Sn3SSeTe (Cm, no. 8)
functional: HSE
volume per atom: 29 Å3/atom

Li7RbO4 (P-43m, no. 215)
functional: HSE
calculated band gap: 5.0 eV

SnTi2Zr2Sb (I4mm, no. 107)
functional: PET-OMAD-S (machine-learned potential)
heat of formation: -0.6 eV per atom

Au2Sr2SSeF2 (P4mm, no. 99)
functional: GGA-PBEsol
remark: doubtful: the gap is so narrow that the bands may be inverted
mh* (harmonic average over directions): 0.387 m_e

Al3InSc2N6 (P-3m1, no. 164), -0.8% (0001) biaxial strain
functional: GGA-PBEsol
volume per atom: 10 Å3/atom

TaIn3 (I4/mmm)
functional: r²SCAN
DOS within ~0.2 eV of EF: 0.227 states/eV per atom
avg. Fermi velocity vF: 3.651 10⁵ m/s

Ca2SrTe3 (P-3m1, no. 164)
functional: MACE-MPA-0+D3(BJ) (machine-learned potential)
volume per atom: 33 Å3/atom

TiAg3F7 (R3m, no. 160)
functional: GGA-PBEsol
heat of formation: -2.0 eV per atom

ScTi5Ru2Al4 (I4mm)
functional: SevenNet-0 (machine-learned potential)
shear modulus (VRH average): 22.12 GPa
E_Hill: 62.16 GPa
max. Γ phonon freq. (computed cell): 259.0 cm⁻¹
excess enthalpy over a mechanical mixture of P4/mmm Sc3RuAl2 and P4/mmm Ti3RuAl2: -3.228 meV/atom
Poisson's ratio (Hill): 0.405
longitudinal wave velocity of the polycrystalline aggregate: 5.223 km/s

Cd5Se2Te3 (R3m, no. 160)
functional: PET-OMAD-S+D3(BJ) (machine-learned potential)
volume per atom: 31 Å3/atom

AuSr2P (R3m, no. 160)
functional: PET-MAD-S 1.6 (machine-learned potential)
heat of formation: -1.0 eV per atom

AlAu2 (P2_1/m, no. 11)
functional: N12
heat of formation: -0.3 eV per atom
experimental value: AlAu2 (γ): formation enthalpy -104.7 kJ/mol, or -0.3617 eV/atom